Task: estimate the r2SCAN+rVV10 result for the ligand transfer F* + AlCl(CH3)2 → CH3* + AlFCl(CH3), which hands CH3 to a top Al atom (originally bonded to 6 F; already with 2 CH3 in place of as many F) on α-AlF3(01-12) at the hexacoordinated surface site (1.92 nm² slab cell) (remark: not checked against measurements; other bonds change too).
Answer: net reaction energy including product desorption, relative to the separated reactants 0.71 eV, reaction energy with products still adsorbed, relative to the separated reactants -1.69 eV and E_des(product) 2.40 eV

Task: estimate the RPBE//rev-vdW-DF2 result for the reaction CCCC(CF)O* → CCCC(C)O* + F* on Al/Cu-terminated η2-CuAl(001) (axes b < c < a) (remark: the surface itself rearranges).
Answer: activation barrier relative to the adsorbed reactant 0.43 eV

Task: estimate the RPBE//r2SCAN+rVV10 result for the etch reaction InF3(s) + 2 CF3COOH(g) → InF(CF3COO)2(g) + 2 HF(g) of bulk InF3 crystal (R-3c) (remark: only r2SCAN+rVV10 has a lab check's verdict).
Answer: energy of the overall reaction per atom removed 1.38 eV

Q: What does r²SCAN give for an O atom (neighbours Ga at 1.84 Å (which has 4 O), In at 2.12 Å (4 O), In at 2.18 Å (5 O); 3.22 Å from the defect) at an O vacancy with one H 2.3 Å away (charge 0; as H on metal; the missing O was bonded to 4 In; the metals nearest to the vacant site are In at 1.9 Å, In at 2.3 Å, In at 2.6 Å, In at 2.8 Å and In at 3.5 Å) in amorphous In-Ga-Zn oxide (In:Ga:Zn = 2:1:1) (remark: a learned potential made the glass; this form is never the stable one in HSE06)?
A: The atomic s spin population ρs in the PAW sphere is 0.007 electrons and the l = 1 projected spin population in the atom's PAW augmentation sphere is 0.049 electrons.

Q: What does r2SCAN ΔSCF on r2SCAN+rVV10 geometries give for a surface O atom (bonded to 2 Hf, and to Ti of the adsorbate; level with the adsorbate-free surface's top heavy atom) beside reacted TiI4 (split into I3Ti (on Hf and O) and I (on Hf)) on bare m-HfO2(-111) surface (adsorbate coverage of 0.76 per nm²) (remark: its lab check passed, but had no case like this; other products may be lower)?
A: The O 1s binding energy (referenced to the vacuum level of the adsorbate-free surface, calibrated to one measured line) is 535.70 eV, the O 1s binding energy shift relative to the substrate peak is 0.22 eV, the initial-state O 1s chemical shift referenced to the substrate signal is 0.57 eV and the core-hole screening contribution to the O 1s BE shift relative to the substrate signal is -0.35 eV.

Task: estimate the rev-vdW-DF2 result for SiH3SiH2SiH2 adsorbed on Si-terminated CoSi2(111) precovered with 4.0 cyclopentadienyl (Cp) per nm² (slab cell with a surface area of 1.49 nm²) (remark: the layer has a lower arrangement that the search missed).
Answer: shortest interfacial Si–Co bond, adsorbate Si to surface Co 2.29 Å, shortest silicon-silicon bond from adsorbate to surface 2.67 Å, longest Si-H bond length in the adsorbate 1.55 Å and longest Si–Si bond in the adsorbed species 2.38 Å

Task: estimate the HSE06 + one-dimensional multiphonon theory result for the Ga vacancy neighboring a Zr-on-Ga substitution in β-Ga2O3 (first Ga site 4-coordinate by O, mean 1.84 Å, second Ga site 4-coordinate by O, mean 1.84 Å, spin-only moments 1 μB (charge -1) and 0 μB (charge -2), charge -1 in a higher-lying local minimum) (remark: it has rearranged away from the named sites; one charge is never the lowest (negative U); the carrier changes its orbital on the way; the host also self-traps holes; from an extrapolated curve; near or past the s-wave limit, so it only shows fast capture; such values missed their lab check badly, and real capture can be far faster).
Answer: direct non-radiative multiphonon capture cross-section for holes at 300 K, defect initially in charge state -2 7.8e-14 cm², direct non-radiative multiphonon capture cross-section for holes at 150 K, defect initially in charge state -2 1.4e-13 cm², direct non-radiative multiphonon capture cross-section for holes at 450 K, defect initially in charge state -2 5.4e-14 cm², direct multiphonon hole capture coefficient at 300 K for the defect in charge state -2 4.7e-07 cm³/s and activation energy of the hole capture cross section near 300 K for charge state -2 -0.02 eV

Task: estimate the HISS result for substitutional C on the Si site near the Al2O3/4H-SiC(0001) interface (4H-SiC(0001) Si face against Al2O3, interface 1, 3.4 Å into the 4H-SiC, 4 C nearest neighbours) (remark: one site in one model; shallow levels aren't counted).
Answer: most stable defect charge state at the valence-band edge of 4H-SiC 1 e and thermodynamically stable charge state with the Fermi level at the 4H-SiC CBM 0.00 e

Q: What does HSE06 on r2SCAN geometries give for Cr on Ga's site at the perfect basal screw dislocation in GaN (P6_3mc) (Burgers vector 1/3⟨11-20⟩, line along ⟨11-20⟩, core structure: shuffle set, in the middle of a six-membered ring, one defect per 12.7 Å of line) (remark: the same calculation in r2SCAN missed its lab check in Si)?
A: The Eb to the dislocation (Eb > 0 attractive), EF − E_VBM = 0.16 eV is 0.31 eV and the Eb to the dislocation (Eb > 0 attractive), EF − E_VBM = 2.98 eV is 1.57 eV.

Task: estimate the r2SCAN on HSE06 geometries result for the C vacancy neighboring a vanadium-on-Si substitution in 4H-SiC (P6_3mc) (4H polytype, charge +1, spin 1, on the hexagonal site of C and the hexagonal site of Si, about C3v symmetry, nucleus: Si with 4 C at 1.88 to 1.91 Å, 5.23 Å from the atom with the most spin, mean of 6 alike) (remark: rough, as it's sensitive to the k-mesh; the isotropic part lacks core polarization).
Answer: isotropic hyperfine constant a(²⁹Si) -1.89 MHz and ²⁹Si anisotropic HFCC A_aniso (A∥ = A_iso + 2A_aniso) -0.60 MHz

Task: estimate the r2SCAN molecular dynamics result for a recoiling O atom in InGaZnO4 (layered, Ga/Zn-ordered, axes b < a < c, PKA bonded to 2 Ga and 2 Zn, 182-atom supercell, 0 K, recoil along [-0.03 -1 -0.16], 44° from the closest bond direction, impact parameter 0.7 Å to the Ga atom 3.9 Å ahead, single trajectory, recoil energy 17.2 eV) (remark: may be off, as a trajectory didn't conserve energy well).
Answer: time to peak potential energy 105.5 fs, PKA displacement at the potential energy maximum 4.35 Å, minimum Ga–Ga distance reached in the cell 2.97 Å, minimum Ga–In distance reached in the cell 3.18 Å, minimum Ga–O distance reached in the cell 1.66 Å and minimum Ga–Zn distance reached in the cell 2.50 Å

Task: estimate the r²SCAN result for a N-on-O substitution neighboring a N-on-O substitution in rutile GeO2 (charge -1, C1 symmetry, local vibrational mode: the highest of 2).
Answer: E_kin(atom)/E_kin(mode) for the defect N closer to its nearest Ge 0.78, kinetic energy fraction of the mode localized on an O atom near the defect 0.10, fraction of the mode's kinetic energy on the defect N atom that is farther from its nearest Ge 0.03 and vibration angle from the c-axis for the defect N atom that is closer to its nearest Ge neighbor 86 degrees

Q: What does rev-vdW-DF2 give for SiH3SiHSiH3 on Si-terminated TaSi2(10-12) with 6.5 I atoms per nm² preadsorbed (slab cell with a surface area of 1.53 nm²) (remark: this method missed its lab check on clean surfaces; the surface itself rearranges; the layer rearranges into a higher form than its reference, and a lower one may exist; an adsorbate has partly split; an adsorbed state may be short-lived; the search may have missed a lower arrangement of the layer)?
A: The adsorption energy relative to that on the clean surface (positive = destabilized) is 1.92 eV.

Task: estimate the PBEsol on r2SCAN geometries result for a Pt-on-Zr substitution in ZrB2 (P6/mmm) (remark: not checked against measurements; may not be converged with the cell's size).
Answer: heat of solution of platinum (references: bulk Pt and bulk Zr) 5.59 eV

Q: What does transition-state theory on r2SCAN+rVV10 with PBEsol's prefactor give for an isolated Pt adatom at the B-type step (triangular microfacet) on Ti(0001) (remark: this method missed its lab check on barriers)?
A: The rate constant k(25 °C) per path for hops along the step's lower edge is 2.8e+09 s⁻¹, the rate constant k(100 °C) per path for hops along the step's lower edge is 9.9e+09 s⁻¹ and the rate constant k(250 °C) per path for hops along the step's lower edge is 4.2e+10 s⁻¹.

Q: What does TASK on r2SCAN geometries give for AlSb (F-43m) with Zn on 6.25% of the Al sites (1.1×10²¹ cm⁻³) (periodic array of neutral dopants, at the undoped r2SCAN+rVV10 lattice, no spin-orbit coupling) (remark: not checked against measurements)?
A: The M_rms·V_cell for dopant scattering of holes (q = 0.72 Å⁻¹, states 0.22 eV from Ev) is 95 eV Å³.

Task: estimate the transition-state theory with Eckart tunneling on ωB97M-V//ωB97X-D3(BJ) result for the gas-phase silylation Ti(N(CH3)2)2Cl2 + Si2H6 → Ti(N(CH3)2)2(SiH3)Cl + SiH3Cl (remark: not checked against measurements).
Answer: common logarithm of the high-pressure limiting rate coefficient in cm³ molecule⁻¹ s⁻¹ at 100 °C -39.5, common logarithm of the high-pressure limiting rate coefficient in cm³ molecule⁻¹ s⁻¹ at 200 °C -34.6, common logarithm of the high-pressure limiting rate coefficient in cm³ molecule⁻¹ s⁻¹ at 300 °C -31.3 and common logarithm of the high-pressure limiting rate coefficient in cm³ molecule⁻¹ s⁻¹ at 400 °C -29.0

Q: What does r²SCAN give for an interstitial Rh atom in Ta4N5 (I4/m)?
A: The QTAIM atomic charge q(Rh) is 0.00 e, the local magnetic moment on Rh is 0 μ_B, the relaxation volume ΔV_rel is 8.6 Å³ and the shortest Rh-N interatomic distance is 1.97 Å.

Task: estimate the r2SCAN + transition-state theory result for hydrogen interstitial (H_i) in a-In-Sn-Zn-O with In:Sn:Zn = 4:1:1 (simulation cell of 150 atoms, sample ID 2) (remark: a learned potential made the glass; not checked against measurements).
Answer: H/D isotope effect on diffusivity (DH/DD) at 100 °C 1.6, H/D isotope effect on diffusivity (DH/DD) at 200 °C 1.6, H/D isotope effect on diffusivity (DH/DD) at 300 °C 1.6 and H/D isotope effect on diffusivity (DH/DD) at 400 °C 1.5

Task: estimate the r2SCAN ΔSCF on r2SCAN+rVV10 geometries result for an O atom (in CHO2; bonded to C; accepting 2 H bonds from O) of reacted HCOOH (split into CHO2 (on Zn) and H (on O)) on hydroxylated wurtzite ZnO(10-10) (OH_t 3.0 nm⁻², OH_br 3.0 nm⁻², H2O 3.0 nm⁻²) (adsorbate coverage of 0.75 per nm²) (remark: not checked against measurements; other products may be lower).
Answer: O 1s core-electron binding energy shift (ΔCEBE) relative to O bound to C in an isolated HCOOH molecule -2.25 eV, O 1s CLS in the initial-state approximation, relative to O bonded to C in isolated HCOOH molecules -0.27 eV and final-state relaxation contribution to the O 1s chemical shift from oxygen bonded to carbon in the free HCOOH molecule -1.98 eV

Q: What does ωB97X-D3(BJ) give for gaseous Nb(iPr)F4⁺ (doublet, cation of: tetrafluoro(isopropyl)niobium)?
A: The niobium–carbon distance (centre to ligand) is 2.540 Å, the niobium–fluorine distance (centre to ligand) is 1.809 Å, the smallest ∠(C–Nb–F) is 80 degrees, the widest angle at niobium between Nb–C and Nb–F bonds is 176 degrees, the min ∠F-Nb-F is 97 degrees and the ∠(F–Nb–F)_max is 119 degrees.

Task: estimate the r²SCAN result for an O vacancy with 2 N in place of 2 O beside it near the interface of orthorhombic Hf0.5Zr0.5O2(100) on amorphous SiO2 (0.3 Å into the orthorhombic Hf0.5Zr0.5O2 from interface 1) (remark: one site in one model; a metastable level in HSE06; includes a wider rearrangement of the stack; the same calculation in HSE06 missed its lab check).
Answer: (+3/+2) charge transition level above the VBM of orthorhombic Hf0.5Zr0.5O2 1.17 eV

Q: What does r2SCAN on HSE06 geometries give for an interstitial H atom neighboring an interstitial H atom in cubic Y2O3 (charge -1, spin 1/2, about C3 symmetry, nucleus: Y with 6 O at 2.27 to 2.31 Å, 4.36 Å from the atom with the most spin, mean of 3 alike) (remark: this charge is never the stable one; the isotropic part lacks core polarization)?
A: The isotropic hyperfine constant a of yttrium-89 is -3.47 MHz and the ⁸⁹Y dipolar hyperfine coupling constant T (A∥ = A_iso + 2T) is -0.50 MHz.

Q: What does HSE06-D3(BJ)//r2SCAN+rVV10 give for the reaction O-Mn(iPr-amd)* + N2H4 → O-Mn(NHNH2)* + HiPr-amd (co-reactant's ligand exchange; following O-H* + Mn(iPr-amd)2 → O-Mn(iPr-amd)* + HiPr-amd; the grafted Mn is bonded to one O and one OH of the surface; iPr-amd = N,N'-diisopropylacetamidinato) on alpha-cristobalite SiO2 (101) surface, single silanol coverage 4.9 /nm² (in-plane supercell area 1.63 nm²) (remark: not checked against measurements)?
A: The adsorption energy before reaction, E(adsorbed) − E(separated) is -1.15 eV, the overall reaction energy, from separated reactants to separated products is 0.85 eV, the energy change from separated reactants to products still adsorbed on the surface is -0.50 eV and the energy required to desorb the gaseous product is 1.35 eV.

Task: estimate the PW6B95-D3(BJ)//ωB97X-D3(BJ) result for the protolytic elimination of HN(CH3)2 from SiH3N(CH3)2 + H2O2 to form SiH3OOH in the gas phase (remark: the same calculation in ωB97M-V missed its lab check on activation energies).
Answer: activation enthalpy at 298 K relative to the separated reactants on the singlet surface 44.4 kJ/mol

Task: estimate the r²SCAN result for a N-on-O substitution neighboring a Mg-on-Al substitution in rhombohedral perovskite LaAlO3 (most stable geometry for each charge state) (remark: not checked against measurements).
Answer: E(3+/2+) - E_VBM 0.49 eV

Q: What does DD-RSH-CAM give for an interstitial Ar atom in MgZn3Se4 (P-43m) (ordered phase of the alloy)?
A: The distance between Ar and its nearest neighbor Mg in the 0 charge state is 2.47 Å.

Task: estimate the RPBE on rescaled r2SCAN geometries result for F trapped at a vacancy of C in Mo2C (Pbcn) (F next to 4 Mo and 2 C, including the vacancy's formation, F taken from HF with release of H2, removed C referred to the pure element) (remark: not checked against measurements).
Answer: solution energy E_sol excluding zero-point energy 4.05 eV and energy of dissolution (r2SCAN ZPVE included) 4.03 eV

Task: estimate the r²SCAN result for an O atom (bonded to 1 In and 2 Ga; 2.84 Å from the defect) at an O vacancy holding two H (charge 0; as two H on metals; the missing O was bonded to 1 In and 2 Ga; nearest metals Ga at 2.0 Å, In at 2.0 Å, Ga at 2.4 Å, Ga at 3.0 Å and Ga at 3.2 Å) in amorphous In-Ga oxide (In:Ga = 1:5) (remark: not checked against measurements; a learned potential made the glass; with the core hole its sign may differ).
Answer: initial-state O 1s core-level shift (CLS) from the mean O binding energy in the defect-free film -0.07 eV and initial-state O 1s core-level binding energy shift relative to the same atom in the defect-free structure -0.03 eV

Task: estimate the binary-encounter-Bethe (BEB) theory on G0W0 levels//ωB97X-D3(BJ) result for gaseous B2Br4 (name: diboron tetrabromide) (remark: not checked against measurements).
Answer: total electron-impact ionization cross section at 100 eV 18.9 Å², total electron-impact ionization cross section at 200 eV 14.1 Å², total electron-impact ionization cross section at 500 eV 7.87 Å² and total electron-impact ionization cross section at 1000 eV 4.67 Å²

Task: estimate the DD-PBE0 on HSE06 geometries result for a Ga-on-Zr substitution neighboring a Ga-on-Zr substitution in baddeleyite (ZrO2) (charge -1, spin 1/2, about C1 symmetry, nucleus: O with 1 Ga at 1.98 Å and 1 Zr at 2.20 Å, with the most spin) (remark: this charge is never the stable one).
Answer: isotropic ¹⁷O hyperfine constant A_iso -46.0 MHz, electron–nuclear dipolar coupling constant T for ¹⁷O (A∥ = A_iso + 2T) -120 MHz, ¹⁷O nuclear quadrupole coupling e²Qq/h -13.4 MHz and net unpaired spin inside the atomic Voronoi polyhedron 0.794 electrons

Task: estimate the r²SCAN result for nitrogen on the oxygen site near the Al2O3/Al0.25Ga0.75N(0001) interface (1.7 Å into the amorphous Al2O3 from interface 2, the N face, (000-1), of Al0.25Ga0.75N against Al2O3, at a site bonded to 3 Al, Fermi level at the VBM of Al0.25Ga0.75N, against N2 molecules and O2 molecules) (remark: one site in one model; the defect moves or rebonds away from this site; not checked against measurements).
Answer: E^f (q = -1) 5.94 eV